* rhombohedral RbMoO₂ (R-3m): r2SCAN+U volume 14.8 Å³/atom
* cubic Sc₃MoO₆ (Ia-3): r2SCAN+U bulk modulus 187 GPa
* VMo (Pm-3m), (110) surface: PBEsol surface energy 3.00 J/m2
* monoclinic CaCd₇Al₄As₄S₈ (Cm): r2SCAN+rVV10 volume 22.9 Å³/atom
* HfO(CO3) (P21/c), no spin: r2SCAN+rVV10 computed band gap 4.60 eV
* trigonal AgIn₄As₃ (P-3m1): r2SCAN+rVV10 volume 26.4 Å³/atom
* Zn3Si7P6 (P-42m): LAK formation energy -0.30 eV/atom
* trigonal NiTiC₁₂F₆ (P-3): r2SCAN+rVV10 formation energy -1.23 eV/atom